First-principles data

According to r²SCAN, Cd$_{2}$Cs$_{3}$F$_{7}$ [I4/mmm] has a shear elastic modulus of 18.2 GPa, a Young's modulus of 48.4 GPa, a Poisson's ratio σ of 0.33, a volumetric mass density of 5.29 g cm⁻³, an incompressibility K of 46.4 GPa and a universal anisotropy index A^U of 0.88.
At the r2SCAN+U level, BaLaMnNbO6 [P1] shows a shear elastic modulus of 61.6 GPa, a Young's modulus of 161 GPa, a Poisson's ratio σ of 0.31, a volumetric mass density of 6.31 g cm⁻³, an incompressibility K of 137 GPa and a universal anisotropy index A^U of 0.23.
According to r²SCAN, ordered Mg$_{2.5}$Zn$_{0.5}$N$_{2}$ [Pmmn] has a shear elastic modulus of 67.2 GPa, a Young's modulus of 171 GPa, a Poisson's ratio σ of 0.27, a volumetric mass density of 3.32 g cm⁻³, an incompressibility K of 122 GPa and a universal anisotropy index A^U of 0.88.
At the r²SCAN level, Al$_{8}$Cu$_{4}$Hf [I4/mmm] shows a shear elastic modulus of 67.7 GPa, a Young's modulus of 172 GPa, a Poisson's ratio σ of 0.27, a volumetric mass density of 5.76 g cm⁻³, an incompressibility K of 126 GPa and a universal anisotropy index A^U of 0.15.
According to r2SCAN+rVV10, C$_{4}$H$_{6}$BF$_{4}$LiO$_{2}$ [P2$_{1}$2$_{1}$2$_{1}$] has a shear elastic modulus of 5.3 GPa, a Young's modulus of 13.8 GPa, a Poisson's ratio σ of 0.29, a volumetric mass density of 1.74 g cm⁻³, an incompressibility K of 11.0 GPa and a universal anisotropy index A^U of 2.2.
According to r²SCAN, fergusonite NbPrO$_{4}$ has a shear elastic modulus of 40.7 GPa, a Young's modulus of 109 GPa, a Poisson's ratio σ of 0.34, a volumetric mass density of 6.01 g cm⁻³, an incompressibility K of 92.3 GPa and a universal anisotropy index A^U of 3.9.
According to r2SCAN+rVV10, K$_{2}$PS$_{5}$ [P$\bar{1}$] has a shear elastic modulus of 9.0 GPa, a Young's modulus of 23.2 GPa, a Poisson's ratio σ of 0.29, a volumetric mass density of 2.13 g cm⁻³, an incompressibility K of 17.7 GPa and a universal anisotropy index A^U of 1.4.
At the r²SCAN level, Sr3ZnIn [Cmcm] shows a shear elastic modulus of 15.0 GPa, a Young's modulus of 36.8 GPa, a Poisson's ratio σ of 0.22, a volumetric mass density of 4.05 g cm⁻³, an incompressibility K of 21.8 GPa and a universal anisotropy index A^U of 0.28.
According to r²SCAN, AlGa$_{2}$Pd$_{4}$La [R$\bar{3}$m] has a shear elastic modulus of 38.8 GPa, a Young's modulus of 104 GPa, a Poisson's ratio σ of 0.35, a volumetric mass density of 8.59 g cm⁻³, an incompressibility K of 112 GPa and a universal anisotropy index A^U of 0.18.
According to r²SCAN, CuRh$_{4}$Y$_{5}$ [P4/mmm] has a shear elastic modulus of 36.1 GPa, a Young's modulus of 97.2 GPa, a Poisson's ratio σ of 0.35, a volumetric mass density of 7.58 g cm⁻³, an incompressibility K of 105 GPa and a universal anisotropy index A^U of 0.23.
According to r²SCAN, SnPd$_{5}$Sb [P4/mmm] has a shear elastic modulus of 39.5 GPa, a Young's modulus of 109 GPa, a Poisson's ratio σ of 0.38, a volumetric mass density of 10.6 g cm⁻³, an incompressibility K of 150 GPa and a universal anisotropy index A^U of 0.97.
According to r²SCAN, Zn$_{3}$IrZr$_{4}$ [Pmmm] has a shear elastic modulus of 41.8 GPa, a Young's modulus of 113 GPa, a Poisson's ratio σ of 0.35, a volumetric mass density of 8.59 g cm⁻³, an incompressibility K of 130 GPa and a universal anisotropy index A^U of 2.7.
At the r²SCAN level, V$_{4}$SrNa$_{2}$O$_{12}$ [P4/nbm] shows a shear elastic modulus of 26.4 GPa, a Young's modulus of 66.1 GPa, a Poisson's ratio σ of 0.25, a volumetric mass density of 3.17 g cm⁻³, an incompressibility K of 43.8 GPa and a universal anisotropy index A^U of 0.22.
According to r2SCAN+rVV10, IrNaRb$_{2}$Br$_{6}$ [P$\bar{3}$m1] has a shear elastic modulus of 5.3 GPa, a Young's modulus of 13.9 GPa, a Poisson's ratio σ of 0.31, a volumetric mass density of 4.57 g cm⁻³, an incompressibility K of 11.4 GPa and a universal anisotropy index A^U of 8.1.
According to r2SCAN+rVV10, (O2)Bi2F6 [Cmce] has a shear elastic modulus of 18.4 GPa, a Young's modulus of 44.0 GPa, a Poisson's ratio σ of 0.20, a volumetric mass density of 6.20 g cm⁻³, an incompressibility K of 18.4 GPa and a universal anisotropy index A^U of 3.3.
At the r²SCAN level, Zn$_{6}$Ru [Fm$\bar{3}$m] shows a shear elastic modulus of 54.9 GPa, a Young's modulus of 143 GPa, a Poisson's ratio σ of 0.30, a volumetric mass density of 7.86 g cm⁻³, an incompressibility K of 121 GPa and a universal anisotropy index A^U of 1.3.
At the r²SCAN level, Ti$_{6}$Ca$_{2}$O$_{11}$N$_{2}$ [Cm] shows a shear elastic modulus of 56.9 GPa, a Young's modulus of 150 GPa, a Poisson's ratio σ of 0.32, a volumetric mass density of 3.72 g cm⁻³, an incompressibility K of 129 GPa and a universal anisotropy index A^U of 0.93.
According to r²SCAN, FePrGe$_{3}$ [I4mm] has a shear elastic modulus of 50.5 GPa, a Young's modulus of 127 GPa, a Poisson's ratio σ of 0.26, a volumetric mass density of 7.29 g cm⁻³, an incompressibility K of 86.9 GPa and a universal anisotropy index A^U of 0.13.
At the r2SCAN+U+rVV10 level, C$_{4}$H$_{6}$FeO$_{6}$ [P2$_{1}$2$_{1}$2$_{1}$] shows a shear elastic modulus of 14.8 GPa, a Young's modulus of 39.0 GPa, a Poisson's ratio σ of 0.32, a volumetric mass density of 2.22 g cm⁻³, an incompressibility K of 35.2 GPa and a universal anisotropy index A^U of 0.69.
According to r²SCAN, V$_{3}$AuAg$_{2}$S$_{6}$ [P$\bar{6}$2m] has a shear elastic modulus of 40.8 GPa, a Young's modulus of 104 GPa, a Poisson's ratio σ of 0.27, a volumetric mass density of 6.06 g cm⁻³, an incompressibility K of 64.3 GPa and a universal anisotropy index A^U of 3.4.
According to r2SCAN+rVV10, Ba2RhCu [P63/mmc] has a shear elastic modulus of 6.2 GPa, a Young's modulus of 17.0 GPa, a Poisson's ratio σ of 0.38, a volumetric mass density of 5.30 g cm⁻³, an incompressibility K of 20.1 GPa and a universal anisotropy index A^U of 19.
According to r²SCAN, GaAuPd [P$\bar{6}$2m] has a shear elastic modulus of 38.8 GPa, a Young's modulus of 107 GPa, a Poisson's ratio σ of 0.38, a volumetric mass density of 13.1 g cm⁻³, an incompressibility K of 144 GPa and a universal anisotropy index A^U of 2.8.
At the r²SCAN level, ordered Hf$_{0.2}$Zr$_{0.8}$Ru [P4/mmm] shows a shear elastic modulus of 92.3 GPa, a Young's modulus of 239 GPa, a Poisson's ratio σ of 0.30, a volumetric mass density of 10.1 g cm⁻³, an incompressibility K of 196 GPa and a universal anisotropy index A^U of 0.43.
According to r²SCAN, Ta2Nb2Ru [I4/mmm] has a shear elastic modulus of 83.1 GPa, a Young's modulus of 221 GPa, a Poisson's ratio σ of 0.33, a volumetric mass density of 12.7 g cm⁻³, an incompressibility K of 219 GPa and a universal anisotropy index A^U of 0.08.